{"formula": "CaMgCuS3", "sg": "P-62m", "xc": "DFT (r2SCAN)", "remark": "doubtful: it includes the strain energy of another functional's geometry", "heat of formation [eV atom⁻¹]": -1.23}
{"formula": "Ru2AsSi", "sg": "Fm-3m, no. 225", "xc": "rev-vdW-DF2", "heat of formation [eV atom⁻¹]": -0.13}
{"formula": "titanium niobium vanadium nitride (Ti2Nb2VN5)", "sg": "I4mm, no. 107", "case": "-2% biaxial strain in the (100) plane", "xc": "DFT-PBEsol", "mean atomic volume [Å3/atom]": 9.5}
{"formula": "Ag2NiSn intermetallic", "sg": "Pm, no. 6", "xc": "DFT-PBEsol", "⟨d⟩ from the Ni site to its 12 NNs [Å]": 2.826}
{"formula": "tantalum tungsten sulfide (TaWS4)", "sg": "P-6m2, no. 187", "xc": "DFT-PBE", "density of states within about 0.2 eV of the Fermi energy [states/eV per atom]": 0.384}
{"formula": "Zn6SSe3Te2", "sg": "P3m1, no. 156", "case": "at 3 GPa", "xc": "PET-OMat-S (machine-learned potential)", "mean atomic volume [Å3/atom]": 23.7}
{"formula": "Ti2InCN2", "sg": "Cm", "case": "+1% uniaxial strain along [100]", "xc": "DFT-PBE", "cell parameter a [Å]": 13.92, "b-axis length [Å]": 3.122, "cell length c [Å]": 6.324, "ρ [g/cm3]": 6.229, "mean NN distance [Å]": 2.144, "min. C–1NN distance [Å]": 2.073}
{"formula": "InGa2P3", "sg": "P3m1", "xc": "PET-OMAD-S (machine-learned potential)", "bulk modulus K [GPa]": 72}